First-principles data

When the gas-phase dissociation ScH(OMe)2 → ScH(OMe) + OCH3 is calculated with ωB97M-V//ωB97X-D3(BJ) (remark: not checked against measurements), the 0 K bond dissociation energy is 5.00 eV.
We ran DFT-LDA on polar orthorhombic (Pca21) ZrO2 with Ca on 3.12% of the cation sites and compensating vacancies on 1.56% of the O sites ((111) film at -3% biaxial strain, one quasi-random Zr31CaO63 cell) (remark: not checked against measurements) and found that its mean static relative permittivity at constant strain is 26.0, its out-of-plane static relative permittivity of the film, strain-clamped is 27.3, its mean electronic dielectric constant is 5.43, its static dielectric constant along the long a axis at fixed strain is 20.1, its ε_b at fixed strain (static) is 24.6 and its ε_33^S (static, polar axis c) is 33.4.
We ran HSE on N on O's site in alpha-Al2O3 (space group R-3c) (neutral, 1 unpaired electron) and found that its nearest-neighbor N–Al distance (2 Al atoms) is 1.89 Å, its stretching force constant between nitrogen and each of its 2 nearest aluminum atoms is 9.6 eV/Å², its nitrogen–aluminum separation for the 3rd to 4th closest neighbouring aluminum atoms is 2.02 Å and its radial force constant per pair for the 3rd to 4th shortest N–Al distances is 1.9 eV/Å².
We ran r²SCAN on vacant O site in amorphous In–Ga–Zn oxide (In:Ga:Zn = 3:1:2) (168-atom sample no. 7, Fermi level at the conduction band minimum, against ½O2) (remark: a learned potential made the glass; not checked against measurements) and found that its lowest defect formation energy over all sites, charge state +2 is 1.45 eV and its lowest defect formation energy over all sites, charge state 0 is 2.97 eV.
We ran harmonic transition-state theory on r2SCAN+rVV10//rev-vdW-DF2 on the reaction CHCHCHCHC* → CHCHCHC* + CH* on Rh(111) (remark: the same calculation in rev-vdW-DF2 missed its lab check on barriers; the slab's lower magnetic state isn't used) and found that its log10 of the forward rate constant in s⁻¹ at 200 °C is 1.2, its log10 of the forward rate constant in s⁻¹ at 300 °C is 3.3, its log10 of the forward rate constant in s⁻¹ at 400 °C is 4.8 and its base-10 logarithm of the per-site reverse rate constant in s⁻¹ at 300 °C and unit coverages is 1.9.
When gaseous Hf(CF3)(OMe)3 (name: trimethoxo(trifluoromethyl)hafnium) is calculated with PBE0-D3(BJ)//ωB97X-D3(BJ) (remark: not checked against measurements; the ion is at best metastable; a dipole-bound anion wouldn't show in this basis), the adiabatic electron affinity E_ea is -0.01 eV.
We ran r²SCAN on V_OH defect (one H inside an O vacancy) in a-In-Ga-Zn-O with In:Ga:Zn = 1:2:1 (charge +1, with H bonded to In at 1.81 Å, and 2.55 Å from the nearest O) (remark: a learned potential made the glass; this method's wavenumbers just missed their lab check) and found that its frequency of the highest harmonic H mode is 1472 1/cm and its net Bader charge of H is -0.44 e.
We ran HSE06 on r2SCAN geometries on a Ga atom (bonded to 5 O; 3.89 Å from the defect) at an O vacancy holding one H (charge +1; as H on metal; the missing O was bonded to 2 In and 1 Ga; nearest metals In at 2.0 Å, In at 2.1 Å, Ga at 2.8 Å, In at 3.1 Å and Ga at 3.2 Å) in amorphous indium-gallium oxide (2:1 In:Ga) (remark: such values missed their lab check; a learned potential made the glass; includes a lasting rearrangement of the glass) and found that its NQCC C_Q for Ga-71 is 12.9 MHz.
We ran harmonic transition-state theory on optB88-vdW//rev-vdW-DF2 on the Pt(CH₃)₂(CO)₂* → Pt(CH₃)(CO)₂* + CH₃* reaction on silicon-terminated PtSi(011) (axes b < a < c) (remark: the same calculation in rev-vdW-DF2 missed its lab check on barriers; it probably has a faster way to split) and found that its log10 of the forward rate constant in s⁻¹ at 200 °C is 8.5, its log10 of the forward rate constant in s⁻¹ at 300 °C is 9.1, its log10 of the forward rate constant in s⁻¹ at 400 °C is 9.6, its base-10 logarithm of the per-site reverse rate constant in s⁻¹ at 300 °C and unit coverages is -3.3 and its log10 of the reactive uptake coefficient per gas-surface collision at T = 300 °C is 0.0.
When the reaction [C2H5O]* + Hf(NMe2)4 → NMe2* + [C2H5O]Hf(NMe2)3 (Hf(NMe2)4 = tetrakis(dimethylamido)hafnium) at a full inhibitor layer of ethanol (bound by EtOH + OH* → C2H5O* + H2O; 3.4 per nm²), less one molecule per cell, on OH-terminated a-MoO₃ (4.1 OH/nm²) as a model for molybdenum native oxide (1.46 nm² cell) is calculated with HSE06-D3(BJ)//r2SCAN+rVV10 (remark: not checked against measurements; a higher saddle may lie on the way; a structure isn't fully relaxed; from a constrained structure, not a true saddle; its electronic state is in doubt; one patch of a glass that a learned potential made), the activation energy E_a referenced to the adsorbed state is 0.71 eV.
We ran HSE06 on r2SCAN geometries on an O atom (bonded to 4 In at 2.05 to 2.33 Å) in amorphous multicomponent oxide with In, Ga and Zn cations in a mole ratio of 2:2:1 (defect-free, quenched sample 6) (remark: such values missed their lab check; a learned potential made the glass) and found that its ¹⁷O NMR quadrupolar coupling parameter C_Q is 2.35 MHz.
When the reaction Si-O + H2S → Si-SH + H-O of one molecule with one Si-O bond in SiO₂ (amorphous) (at one 1.62 Å bond picked as typical, with the attacked Si bonded to 4 O, and the leaving O to 2 Si at an angle of 142° to the bond) is calculated with r2SCAN+rVV10 (remark: this method missed its lab check on reaction energies; a learned potential made the glass), the reaction Gibbs energy at 25 °C and 1 bar partial pressure of each gas is 2.07 eV, the reaction Gibbs energy at 400 °C and 1 bar partial pressure of each gas is 2.68 eV and the reaction Gibbs energy at 900 °C and 1 bar partial pressure of each gas is 3.42 eV.
We ran harmonic transition-state theory on RPBE//rev-vdW-DF2 on the reaction Mo(N(CH3)2)2(NH)* → Mo(N(CH3)2)2* + NH* on Mo/N-terminated β-Mo2N(001) and found that its log10 of the forward rate constant in s⁻¹ at 200 °C is 2.4, its log10 of the forward rate constant in s⁻¹ at 300 °C is 4.3, its log10 of the forward rate constant in s⁻¹ at 400 °C is 5.7 and its base-10 logarithm of the per-site reverse rate constant in s⁻¹ at 300 °C and unit coverages is 1.7.
When CHNH* -> HCN* + H* on RhSi(011) with the MnP structure, Si-terminated, in the b < a < c setting is calculated with rev-vdW-DF2 (remark: not checked against measurements), the reaction energy at infinite separation of the adsorbed species is 0.60 eV.
When the reaction Al(N(CH3)2)(MeCp)* → Al(N(CH3)2)* + (MeCp)* on Al/Sc-terminated Al3Sc(111) is calculated with optB88-vdW//rev-vdW-DF2 (remark: this method puts whole depositions too far uphill), the reaction energy at infinite separation of the adsorbed species is -0.20 eV.
We ran DFT-LDA on monoclinic P21/c Hf₀.₅Zr₀.₅O₂ co-doped with Sc (12.5%) and Nb (12.5%) on the cation sublattice (stress-free, one quasi-random Hf12Zr12Sc4Nb4O64 cell) (remark: not checked against measurements) and found that its mean electronic dielectric constant is 5.37.
We ran scalar-relativistic PBE0 on a single gas-phase pair of neutral C and Ar atoms (lowest electronic state found, head-on collision, by centre-of-mass energy) (remark: not checked against measurements) and found that its internuclear separation at closest approach for E = 1 eV is 1.719 Å, its internuclear separation at closest approach for E = 3 eV is 1.460 Å, its internuclear separation at closest approach for E = 10 eV is 1.194 Å, its internuclear separation at closest approach for E = 30 eV is 0.974 Å, its internuclear separation at closest approach for E = 100 eV is 0.741 Å and its internuclear separation at closest approach for E = 300 eV is 0.510 Å.
When one oxygen atom introduced into the amorphous Ru₃₇Ta₃₇N₂₆ structure (mean over cells, without zero-point energy) is calculated with r²SCAN (remark: not checked against measurements; a learned potential made the glass), the solution energy per atom at the most stable site relative to triplet O₂ gas is -3.43 eV.
When the reaction O-H* + HfCl4 → O-HfCl3* + HCl at a full inhibitor layer of acetylacetone (enol) (bound by Hacac + OH* → C5H7O2* + H2O; 3.1 per nm²) on amorphous Ta₂O₅ with 4.7×10¹⁴ OH/cm² (1.27 nm² cell) is calculated with HSE06-D3(BJ)//r2SCAN+rVV10 (remark: not checked against measurements; one patch of a glass that a learned potential made; the slab has a lower form), the transition-state energy relative to the separated reactants is -1.14 eV, the activation energy E_a referenced to the adsorbed state is 0.73 eV, the shift of the transition-state energy by the inhibitor, inhibited less uninhibited surface, each at its best site is 0.42 eV, the ΔE, separated reactants → adsorbed products is -1.91 eV and the reaction energy from the separated reactants to the separated products is -1.52 eV.
We ran RPBE on the Σ43 (335)[1-10] symmetric tilt grain boundary in fcc Ag (remark: not checked against measurements; a lower structure may exist; may depend on the cell's size) and found that its work of separation is 0.95 J/m2.
We ran RPBE//rev-vdW-DF2 on the elementary step SiI₂CH₃* + * → CH₃* + SiI₂* on Si-terminated TiSi₂(111) in the C54 phase and found that its activation barrier relative to the adsorbed reactant is 0.95 eV.
When a W interstitial (Wᵢ) in zinc-blende indium monoarsenide (space group #216) is calculated with HSE (remark: this charge state isn't settled), the d_NN(W–As) at q = +3 is 2.52 Å.
We ran transition-state theory on rev-vdW-DF2//r2SCAN+rVV10 on the reaction Ru(tmm)(CO)3 → Ru(CO)3* + tmm* (Ru(tmm)(CO)3 = tricarbonyl(trimethylenemethane)ruthenium) at a full inhibitor layer of aniline (bound by aniline → C6H6N* + ½ H2; 5.4 per nm²) on bare Cu(111) slab (1.48 nm² cell, gas at 10 Pa) (remark: not checked against measurements; a structure isn't fully relaxed; a surface atom is drawn up, over an unknown barrier; from a constrained structure, not a true saddle; its electronic state is in doubt; the final products' energy is unknown; with estimated vibrations) and found that its log10(net TOF / s⁻¹) at 150 °C, without competing reactions is -37.8, its log10(net TOF / s⁻¹) at 250 °C, without competing reactions is -30.6 and its log10(net TOF / s⁻¹) at 350 °C, without competing reactions is -25.8.
We ran ωB97M-V/SMD//B3LYP-D4 on the aqueous cleavage of the Si-Si bond of SiH2(OH)-SiH2BH3⁻ (a cluster model of boron-doped silicon) by HF2⁻ (3 further explicit waters, etchant at 1 mol/L, associative path) (remark: this method missed its lab check; no saddle was found, so a constrained structure stands in for it; continuum solvation is poor at so high a charge) and found that its electronic energy ΔE of the first TS (formation of the silicon-fluorine bond) with the isolated reactants as zero is 7.7 kJ mol⁻¹.